When (0001)-oriented wurtzite-type Al0.86B0.14N between Ti(0001) electrodes at zero bias (thickness 8 cation planes, ordered alloy with minority-cation zigzag chains, hcp Ti at the film's in-plane lattice, single-domain, layers numbered from the interface with negative bound charge (P pointing away from it)) is calculated with r²SCAN+rVV10 (remark: not checked against measurements; an electrode reconstructed; an interface reacted), the out-of-plane polar cation-anion offset in cation plane 7 is 0.56 Å and the out-of-plane polar cation-anion offset in cation plane 8 is -0.38 Å.

We ran r²SCAN+rVV10 on a shorted capacitor of tetragonal (P4mm) PbZr0.5Ti0.5O3 (001) between Ru(0001) electrodes (11 cation planes thick, ending in PbO, ordered alloy, hcp Ru strained to fit the film, single domain, planes counted from the interface that the polarization points away from) (remark: not checked against measurements; an interface reacted) and found that its out-of-plane polar cation-anion offset in cation plane 7 is 0.54 Å, its out-of-plane polar cation-anion offset in cation plane 8 is 0.39 Å, its out-of-plane polar cation-anion offset in cation plane 9 is 0.53 Å, its out-of-plane polar cation-anion offset in cation plane 10 is 0.40 Å and its out-of-plane polar cation-anion offset in cation plane 11 is 0.66 Å.

When a short-circuited Rh(001)/PbTiO3(001)/Rh(001) capacitor with a tetragonal P4mm film (16 cation layers, TiO2 below, PbO above, fcc Rh lattice-matched to the film, abrupt interfaces, monodomain, polarization oriented toward the top interface, numbering from the bottom interface (P points away from it)) is calculated with r²SCAN+rVV10 (remark: not checked against measurements), the out-of-plane polar cation-anion offset in cation plane 7 is 0.34 Å, the out-of-plane polar cation-anion offset in cation plane 8 is 0.47 Å, the out-of-plane polar cation-anion offset in cation plane 9 is 0.34 Å, the out-of-plane polar cation-anion offset in cation plane 10 is 0.47 Å, the out-of-plane polar cation-anion offset in cation plane 11 is 0.34 Å and the out-of-plane polar cation-anion offset in cation plane 12 is 0.47 Å.

When the TiN/Al0.67Sc0.33N/TiN stack in short circuit ((0001)-oriented wurtzite film, Ti-terminated (111) electrodes) (8 cation planes thick, ordered alloy with zigzag chains of the rarer cation, rock-salt TiN strained to fit the film, abrupt single-domain model, polarized from bottom to top, with one N vacancy in the layer of cation plane 5 from the bottom, one per 55 Å², neutral cell, planes counted from the interface that the polarization points away from) is calculated with r²SCAN+rVV10 (remark: not checked against measurements; the electrode is strained by up to 5.6%), the out-of-plane polar cation-anion offset in cation plane 7 is 0.58 Å and the out-of-plane polar cation-anion offset in cation plane 8 is 0.61 Å.

We ran r²SCAN+rVV10 on a shorted capacitor of wurtzite Al0.75Y0.25N (0001) between Ni(111) electrodes (8 cation planes thick, ordered alloy with zigzag chains of the rarer cation, fcc Ni strained to fit the film, abrupt single-domain model, planes counted from the interface that the polarization points away from) (remark: not checked against measurements) and found that its out-of-plane polar cation-anion offset in cation plane 7 is 0.59 Å and its out-of-plane polar cation-anion offset in cation plane 8 is 0.61 Å.